Compound	Space group	Theory	Remark	Bulk modulus [GPa]
SrCa3O4	P-43m	DFT-PBEsol	-	77
Cs2SrZn2S4	C2/m	SevenNet-l3i5 (machine-learned potential)	-	23
LaInAlGe2	P3m1	PET-OMAD-S (machine-learned potential)	-	63
Cs4Na2PAs	P-6m2	PET-MAD-S 1.6 (machine-learned potential)	-	12
MgCuAl	Imma	PET-OMAD-S (machine-learned potential)	-	83
LiSrAs	P4/nmm	DFT-PBEsol	-	43
BaSe2O6	R3	SevenNet-0+D3(BJ) (machine-learned potential)	-	9
WAlS4	Cmmm	MACE-MPA-0 (machine-learned potential)	-	59
Fe2Al3	P-3m1	PET-OMat-S (machine-learned potential)	not the ground state	85
MgAl2B6	R-3m	DFT-PBEsol	-	182
PbSi2CGe2	P3m1	hybrid DFT (HSE06)	-	85
NaAgCdPbO4	I-4	MACE-MPA-0 (machine-learned potential)	-	60
KLaSnF6	P3	hybrid DFT (HSE06)	-	41
HfAuAl	F-43m	PET-MAD-S 1.6 (machine-learned potential)	-	134
In2Al3P4Sb	Cm	DFT-PBEsol	-	71
Ca3La3AsP2S3	Cm	DFT-PBEsol	-	63